Simulation summary

* non-polar Pbcn phase of Hf0.5Zr0.5O2, stress-free, one quasi-random Hf16Zr16O64 cell: r²SCAN+rVV10 volume/cation 36.68 Å³
* polar orthorhombic (Pca21) ZrO2, (101) film at -1% biaxial strain: r²SCAN+rVV10 volume/cation 33.51 Å³, average polar anion displacement relative to the fluorite structure 0.298 angstrom, mean biaxial stress (tension positive) -3.9 GPa
* Sr-doped polar orthorhombic HfO2 (Pca2₁) with Sr on 6.25% of cation sites, compensating vacancies on 3.12% of O sites, and the dopants filling adjacent cation planes normal to b in turn, stress-free, Hf30Sr2O62 cell, uniform polarization reversal through the tetragonal structure: r²SCAN+rVV10 (remark: the tetragonal structure is no minimum here, so the path may pass by others) volume per cation at the transition state 33.64 Å³, calculated E_gap (at the transition state) 4.0 eV
* polar orthorhombic (Pca21) Hf0.5Zr0.5O2 with Al on 6.25% of the cation sites and compensating vacancies on 1.56% of the O sites, (001) film at -3% biaxial strain, one quasi-random Hf15Zr15Al2O63 cell, uniform polarization reversal with oxygen crossing the cation planes, through Pbcm: r²SCAN+rVV10 volume per cation at the transition state 31.79 Å³, calculated E_gap (at the transition state) 3.8 eV
* wurtzite GaN co-doped with Li (4.17% of cation sites) and Zr (8.33% of cation sites), stress-free, one quasi-random Ga42Zr4Li2N48 cell: r²SCAN+rVV10 volume/cation 23.27 Å³, c/a axial ratio 1.616, ⟨u⟩ 0.3786
* scandium-doped wurtzite GaN (33.3% of cation sites), (0001) film at 0% biaxial strain, one quasi-random Ga32Sc16N48 cell: r²SCAN+rVV10 volume/cation 24.46 Å³, c/a axial ratio 1.573, ⟨u⟩ 0.3864, mean biaxial stress (tension positive) 0.0 GPa
* vacancy-compensated Sm-doped Pca2₁ Hf0.5Zr0.5O2, Sm on 18.8% of cation sites and vacancies on 4.69% of O sites, stress-free, one quasi-random Hf13Zr13Sm6O61 cell: r²SCAN+rVV10 (remark: the polar phase is strongly distorted; a more distorted form of the stress-free polar phase is lower) volume/cation 35.02 Å³, average polar anion displacement relative to the fluorite structure 0.187 angstrom
* vacancy-compensated Gd-doped Pca2₁ Hf0.5Zr0.5O2, Gd on 6.25% of cation sites and vacancies on 1.56% of O sites, stress-free, one quasi-random Hf15Zr15Gd2O63 cell, uniform polarization reversal with the polar and spacer layers swapping roles: r²SCAN+rVV10 (remark: 4f levels left out) volume per cation at the transition state 33.94 Å³, calculated E_gap (at the transition state) 4.0 eV
* rock salt Al0.67Sc0.33N with Mg on 8.33% of the cation sites and Ti on 8.33% of the cation sites, stress-free, one quasi-random Al24Sc16Ti4Mg4N48 cell: r²SCAN+rVV10 volume/cation 19.19 Å³
* vacancy-compensated Sr-doped Pca2₁ ZrO2, Sr on 3.12% of cation sites and vacancies on 1.56% of O sites, clamped to the polar phase's (111) plane at +2% biaxial strain, in its own lowest orientation, one quasi-random Zr31SrO63 cell: r²SCAN+rVV10 volume/cation 34.91 Å³, mean biaxial stress (tension positive) 5.8 GPa
* lutetium-doped wurtzite GaN (8.33% of cation sites), stress-free, one quasi-random Ga44Lu4N48 cell, lowest unconstrained path found for polarization reversal in 48 formula units: r²SCAN+rVV10 volume per cation at the transition state 23.94 Å³, axial ratio c/a at the transition state 1.635, calculated E_gap (at the transition state) 2.2 eV
* wurtzite GaN co-doped with Ca (8.33% of cation sites) and Ti (8.33% of cation sites), stress-free, one quasi-random Ga40Ca4Ti4N48 cell: r²SCAN+rVV10 volume/cation 23.63 Å³, c/a axial ratio 1.607, ⟨u⟩ 0.3804
* polar Pca2₁ phase of Hf0.5Zr0.5O2 with 25 cat.% Ti, stress-free, one quasi-random Hf12Zr12Ti8O64 cell, lowest unconstrained path found for polarization reversal in 32 formula units: r²SCAN+rVV10 (remark: the saddle is unconfirmed) volume per cation at the transition state 34.03 Å³, calculated E_gap (at the transition state) 3.5 eV
* lanthanum-doped wurtzite GaN (16.7% of cation sites), (0001) film at -2% biaxial strain, one quasi-random Ga40La8N48 cell, lowest unconstrained path found for polarization reversal in 48 formula units: r²SCAN+rVV10 volume per cation at the transition state 24.96 Å³, axial ratio c/a at the transition state 1.684, calculated E_gap (at the transition state) 1.6 eV
* Pca2_1 ZrO2:V with 12.5% V and 3.12% charge-compensating vacancies, both on the cation sublattice, stress-free, one quasi-random Zr27V4O64 cell: r²SCAN+rVV10 volume/cation 33.85 Å³, average polar anion displacement relative to the fluorite structure 0.202 angstrom
* polar Pca2₁ phase of ZrO2 with 6.25 cat.% Ge, clamped to the polar phase's (111) plane at -2% biaxial strain, in its own lowest orientation, one quasi-random Zr30Ge2O64 cell: r²SCAN+rVV10 volume/cation 33.15 Å³, mean biaxial stress (tension positive) -7.8 GPa
* HfO2 in the orthorhombic Pbcn structure with 6.25% In and 6.25% Nb substitution on the cation sublattice, stress-free, one quasi-random Hf28In2Nb2O64 cell: r²SCAN+rVV10 volume/cation 36.39 Å³
* lanthanum-doped wurtzite GaN (33.3% of cation sites), (0001) film at +2% biaxial strain, one quasi-random Ga32La16N48 cell: r²SCAN+rVV10 volume/cation 28.70 Å³, c/a axial ratio 1.546, ⟨u⟩ 0.3897, mean biaxial stress (tension positive) 3.5 GPa
* nonpolar orthorhombic Pbcn HfO2 co-doped with 6.25% Al on the cation sublattice and 3.12% F on the anion sublattice, stress-free, one quasi-random Hf30Al2O62F2 cell: r²SCAN+rVV10 volume/cation 35.86 Å³
* rock salt GaN with Ca on 12.5% of the cation sites and Ti on 12.5% of the cation sites, stress-free, one quasi-random Ga36Ca6Ti6N48 cell: r²SCAN+rVV10 volume/cation 21.31 Å³
* zb-GaN:Ca,Si with Ca on 25% and Si on 25% of cation sites, stress-free, one quasi-random Ga24Ca12Si12N48 cell: r²SCAN+rVV10 volume/cation 24.09 Å³
* layered hexagonal (held flat) Al0.75Sc0.25N with B on 8.33% of the cation sites, clamped to the wurtzite phase's (0001) plane at +2% biaxial strain, one quasi-random Al32Sc12B4N48 cell: r²SCAN+rVV10 volume/cation 20.61 Å³, c/a axial ratio 1.361, mean biaxial stress (tension positive) -4.6 GPa
* indium-doped wurtzite GaN (33.3% of cation sites), (0001) film at +1% biaxial strain, one quasi-random Ga32In16N48 cell: r²SCAN+rVV10 volume/cation 25.50 Å³, c/a axial ratio 1.597, ⟨u⟩ 0.3806, mean biaxial stress (tension positive) 3.6 GPa
* indium-doped wurtzite AlN (33.3% of cation sites), (0001) film at -1% biaxial strain, one quasi-random Al32In16N48 cell: r²SCAN+rVV10 volume/cation 23.45 Å³, c/a axial ratio 1.638, ⟨u⟩ 0.3767, mean biaxial stress (tension positive) -4.1 GPa